## TiTa2C2 [Immm]
SCAN+rVV10 results
formation energy from the elements: -0.7 eV per atom

## Sc2AlN3 [P-3m1]
DFT-LDA results
formation energy from the elements: -2.1 eV per atom

## Cd6Ga2N [Fm-3m]
DFT-LDA results
formation energy from the elements: 0.2 eV per atom

## RuNiAgAl2 [I4mm]
r2SCAN+rVV10 results
formation energy from the elements: -0.4 eV per atom

## BSi2P [I-42d]
RPA@r2SCAN results
formation energy from the elements: -0.2 eV per atom

## Hf3ZrTi2N6 [P-6m2]
HSE06 hybrid DFT results
remark: doubtful: it includes the strain energy of another functional's geometry
formation energy from the elements: -1.7 eV per atom

## CaSnS2 [P4/nmm], relaxed from the Pmn2_1 phase
PET-OMat-S (machine-learned potential) results
formation energy from the elements: -1.3 eV per atom

## Ag4SnSb [P4mm]
DFT (PBEsol) results
formation energy from the elements: 0.0 eV per atom

## Zr2TaVN4 [P3m1]
DFT-LDA results
formation energy from the elements: -1.7 eV per atom

## CaY3 [P4/mmm]
r2SCAN meta-GGA results
formation energy from the elements: 0.1 eV per atom

## V5Al [Cmmm]
PET-MAD-S 1.6 (machine-learned potential) results
formation energy from the elements: -0.1 eV per atom

## CuGaSeS [I212121]
HSE06 hybrid DFT results
formation energy from the elements: -0.7 eV per atom

## SrCaPBr [R3m]
DFT (PBEsol) results
formation energy from the elements: -1.6 eV per atom

## Nb5Pt [Cmmm]
r2SCAN meta-GGA results
formation energy from the elements: -0.3 eV per atom

## Ag3AuO2 [R-3m]
MS1 results
formation energy from the elements: -0.1 eV per atom

## Sr2AuP [R-3m]
PET-OMAD-S (machine-learned potential) results
formation energy from the elements: -0.8 eV per atom